DFT results

[PET-OMat-S (machine-learned potential)] tetragonal Co2IrTi (P4/mmm): formation enthalpy = -0.44 eV per atom
[BEEF-vdW] rhombohedral ordered MgSe0.8Te0.2 (R3m): volume = 28.6 Å³ per atom
[DFT (r2SCAN)] WC-type zirconium monosulfide, +2% biaxial strain in the (10-10) plane, other dimensions held (remark: without LO-TO splitting): highest-frequency Γ mode without LO–TO splitting = 303 1/cm
[hybrid DFT (HSE06)] rhombohedral F6OsRb (R-3): magnetic moment = 0.38 μB per atom
[DFT-PBEsol] Ag4SnSb (C2/m) (remark: doubtful: the cells may differ in a second way, such as a distortion that only some of them made, so their differences needn't come from the stated change): N(E) within ~0.2 eV of E_F = 0.252 states/eV per atom, polarization-averaged intraband plasma energy = 5.480 eV, product of resistivity and electron mean free path, averaged over directions = 16.46 10⁻¹⁶ Ω m²
[SevenNet-0 (machine-learned potential)] Ca2Y2AgAuSe2Te4 (Amm2): volume = 27.9 Å³ per atom
[DFT-PBEsol] orthorhombic ordered AlP0.8Sb0.2 (Imm2): volume = 21.9 Å³ per atom
[DFT-PBEsol] orthorhombic B4Zr3 (Immm), on the lattice of Ti3B4: N(E) within ~0.2 eV of E_F = 0.402 states/eV per atom
[DFT-PBEsol] tetragonal CuMgZn2 (P4/mmm): bulk modulus B = 81 GPa
[r2SCAN+SOC] cubic PtTi3 (Pm-3n), at 4.5 GPa: theoretical bandgap energy = 0.00 eV; vs measured: PtTi3 (A15, Pm-3n) at ambient pressure: band gap 0 eV (a metal, no gap)
[DFT-PBEsol] rhombohedral Cu2LaNi (R3m): ρ(300 K) = 24.6 μΩ·cm
[DFT-PBEsol] monoclinic nickel tungsten oxide, -3% biaxial strain in the (100) plane (remark: not the ground state): magnetic moment = 0.33 μB per atom
[DFT (r2SCAN)] trigonal ordered Mg0.5Hg0.25Zn0.25S (P3m1), at 2 GPa: lattice parameter along the a axis = 3.952 angstrom, c-axis lattice parameter = 13.01 angstrom, density ρ = 4.178 g cm⁻³, ⟨d_NN⟩ = 2.400 angstrom, smallest first-neighbour distance of mercury = 2.511 angstrom, largest Hg–ligand distance in the first coordination shell = 2.517 angstrom
[DFT (r2SCAN)] monoclinic Ba2CI2N2 (C2/m) (remark: doubtful): m_e* = 0.90 m0
[DFT-PBEsol] tetragonal Pd8Zr (I4/mmm): volume = 15.0 Å³ per atom
[BEEF-vdW] tetragonal Nb2ScSi (P4/mmm) (remark: without LO-TO splitting): highest-frequency Γ mode without LO–TO splitting = 333 1/cm
[DFT (LDA)] trigonal MgS3Zn2 (P3m1), +1% biaxial strain in the (0001) plane: E(ε) − E(0) = 1.777 meV per atom, direction-averaged in-plane stress σ_ip (positive for tension) = 1.432 GPa
[DFT (LDA)] ZnCdCu4O6 (Pmm2): theoretical bandgap energy = 0.00 eV
[DFT (r2SCAN)] trigonal diindium selenide (P-3m1): N(E) within ~0.2 eV of E_F = 0.288 states/eV per atom, average v_F = 8.481 10⁵ m/s
[DFT-PBEsol] orthorhombic CuLa2Si (Pmm2) (remark: without LO-TO splitting): highest-frequency Γ mode without LO–TO splitting = 238 1/cm
[r2SCAN+SOC] triclinic ordered Sr0.5Ca1.5N2H (P1) (remark: doubtful: it includes the strain energy of another functional's geometry): mixing enthalpy with respect to C2/c Sr2N2H and C2/c Ca2N2H = 5.747 meV per atom
[HSE03] Ta3In (P63/mmc): N(E) within ~0.2 eV of E_F = 1.009 states/eV per atom
[optB88-vdW] monoclinic Cu2STe3V (Cm) (remark: doubtful: it includes the strain energy of another functional's geometry): formation enthalpy = -0.27 eV per atom
[hybrid DFT (HSE06)] monoclinic CaClO2Sb (P2_1/m), +2% biaxial strain in the (001) plane, other dimensions held: theoretical bandgap energy = 4.39 eV